First-principles data

We ran rev-vdW-DF2 on AlH3(N(CH3)3) adsorbed on Al-terminated γ-TiAl(110) and found that its nearest-neighbour Al_ads–Ti_surf distance is 2.66 angstrom, its shortest Al(adsorbate)–Al(surface) bond length is 2.75 angstrom, its nearest-neighbour H_ads–Ti_surf distance is 1.86 angstrom, its nearest-neighbour H_ads–Al_surf distance is 1.82 angstrom, its d_Al–N of the adsorbed species is 2.08 angstrom and its d_C–N of the adsorbed species is 1.49 angstrom.